{"formula": "KHS", "sg": "I4/m", "xc": "LDA", "volume [Å³ per atom]": 18.0}
{"formula": "hafnium zirconium titanium selenide (HfZrTiSe₆)", "sg": "P3m1", "case": "in the HfZrTiS₆ lattice", "xc": "LDA", "density of states within about 0.2 eV of the Fermi level [states/eV per atom]": 0.235}
{"formula": "Mn2Pb", "sg": "P63/mmc", "xc": "r²SCAN", "net magnetic moment [μB per atom]": 2.62}
{"formula": "barium magnesium selenide (Ba₂MgSe₃)", "sg": "Immm", "xc": "PBEsol", "longitudinal speed of sound in a polycrystal [km/s]": 3.775, "transverse speed of sound in a polycrystal [km/s]": 2.021, "elastic Debye temperature [K]": 215.8}
{"formula": "ruthenium cobalt lead oxide (RuCoPbO₆)", "sg": "P312", "case": "at 8 GPa", "xc": "optB88-vdW", "remark": "doubtful", "volume [Å³ per atom]": 11.6}
{"formula": "As₂OSe₂", "sg": "C2/m", "xc": "MACE-MPA-0+D3(BJ) (machine-learned potential)", "volume [Å³ per atom]": 22.3}
{"formula": "Li2PbF6", "sg": "P-31m", "xc": "r2SCAN+rVV10", "computed band gap [eV]": 3.92}
{"formula": "Zr-Au-Ag compound Zr₂AuAg", "sg": "Pmm2", "case": "in the Zr₂AuZn lattice", "xc": "HSE12s+SOC", "density of states within about 0.2 eV of the Fermi level [states/eV per atom]": 0.878, "mean Fermi velocity [10⁵ m/s]": 3.565}
{"formula": "Si₇C", "sg": "I-42m", "case": "at 7.5 GPa", "xc": "r²SCAN", "lowest optical phonon at the zone centre (negative if imaginary) [cm⁻¹]": 170.0, "mean lattice thermal conductivity at 300 K [W/(m K)]": 104.2, "lattice thermal conductivity across the c axis at 300 K [W/(m K)]": 109.2, "lattice thermal conductivity along the c axis at 300 K [W/(m K)]": 94.21, "mean lattice thermal conductivity at 300 K with a single isotope of each element [W/(m K)]": 110.0}
{"formula": "strontium bismuth oxide (SrBi₂O₄)", "sg": "C2/m", "xc": "optB88-vdW", "remark": "doubtful: it includes the strain energy of another functional's geometry", "formation energy [eV per atom]": -1.95}
{"formula": "Al-W compound AlW₄", "sg": "I4/m", "xc": "MACE-MPA-0 (machine-learned potential)", "formation energy [eV per atom]": 0.01}
{"formula": "half-Heusler NbIrGe", "sg": "F-43m", "xc": "PBEsol", "formation energy [eV per atom]": -0.61}